DFT results

ThTaN3 in Pnma, no. 62 was studied in DFT-r2SCAN, where its shear modulus equals 141 GPa and its Young's modulus equals 358 GPa.

Ga2GeTe in I-42d, no. 122 was studied in DFT-HSE06, where its complexity factor of the holes in HSE06 equals 0.8, its hole mass in HSE06, in the lightest direction equals 0.29 mₑ, its hole mass in HSE06, in the heaviest direction equals 0.37 mₑ, its least vertical distance from the holes' band to the next, near its edge, in HSE06 equals 0.07 eV, its assured complexity factor of the holes in HSE06 equals 0.8 and its assured density-of-states mass of the holes in HSE06 equals 0.28 mₑ.

NiGa2Se4 in C2 was studied in DFT-r2SCAN, where its formation energy equals -0.57 eV per atom.

ZnTaO3 in P-1, no. 2 was studied in DFT-r2SCAN, where its shear modulus equals 48 GPa and its Young's modulus equals 132 GPa.

Within DFT-r2SCAN, the ZrAl2(211) surface in Fd-3m, no. 227 is found to have a surface energy of 1.77 J/m².

Within DFT-r2SCAN, Li4ZnSi in P6/mmm, no. 191 is found to have a formation energy of -0.22 eV per atom.

Within G0W0 with the Bethe-Salpeter equation (from r2SCAN), Ba5Nb2O10 in Cmc21, no. 36 is found to have a computed optical gap by G0W0 and the Bethe-Salpeter equation of 4.06 eV, an energy of the lowest direct exciton by G0W0 and the Bethe-Salpeter equation of 4.09 eV and a computed binding energy of the exciton that the optical gap counts of 0.60 eV.

Within r2SCAN+rVV10, Li3MgAl2 in I41/amd is found to have a bulk modulus of 40 GPa.